## fluorinated monoclinic HfO2(001), with 7.6 bridging F per nm², C atom (in C2H5O; bonded to 3 H and C) of reacted Si(OEt)4 (split into C6H15O3Si (on Hf and O) and C2H5O (on Hf)), coverage 0.95 per nm²
HSE06 ΔSCF on r²SCAN+rVV10 geometries results
remark: not checked against measurements; one of several forms of this termination; the surface is metastable, as it has a lower form; other products may be lower
C 1s binding energy shift vs. C bonded to 3 H and C in gas-phase TEOS: -0.25 eV

## α-cristobalite SiO₂(101) surface with 4.9 single silanol groups per nm², C atom (in a molecule with no bond to the surface; bonded to 3 H and C; one of 4 alike) of intact adsorbed SiH3(NiPr2), adsorption density 0.61 nm⁻²
r²SCAN ΔSCF on r²SCAN+rVV10 geometries results
remark: not checked against measurements
C 1s core-level shift (CLS) from the line of C with bonds to 3 H and to C in gas-phase SiH₃(NiPr₂): -0.01 eV
C 1s BE shift due to initial-state effects (ref. C bound to 3 H and C in SiH₃(NiPr₂) vapour): 0.64 eV